r2SCAN+rVV10 run on As2S5 (space group Fdd2), (001) surface (remark: may be polar) finished: E_surf = 0.29 J/m²
r²SCAN run on ReNb₈ (space group I4/mmm), (310) face finished: E_surf = 2.60 J/m²
r2SCAN+rVV10 run on ZnMg₂S₃ (space group Cc), (101) face finished: E_surf = 0.74 J/m²
r²SCAN run on Pd2Se (space group Pnma), (100) surface finished: E_surf = 0.55 J/m²
r2SCAN+U run on double perovskite WNiBa₂O₆, (331) face (remark: may be polar) finished: E_surf = 1.22 J/m²
r²SCAN run on K₅Sb₂P₂ (space group C2/m), (20-1) face finished: E_surf = 0.28 J/m²
r2SCAN+rVV10 run on β-SeO₂, (100) face (remark: may be polar) finished: E_surf = 1.48 J/m²
GGA-PBEsol run on In₂AuZr₅ (space group P4/mmm), (201) face finished: E_surf = 1.62 J/m²